* W-Co-Ir compound WCo4Ir4 (No. 8): HSE06 net magnetic moment μ 0.93 μB/atom
* Ru4CoAu4 (I4/mmm), -1.2% biaxial strain in the (100) plane: HSE06 net magnetic moment μ 0.89 μB/atom
* Sr3NiO4 (Pm-3m): HSE06 (remark: not the ground state) net magnetic moment μ 0.25 μB/atom
* Ti3CrTe6 (titanium chromium telluride) (No. 148): r2SCAN+rVV10 net magnetic moment μ 0.59 μB/atom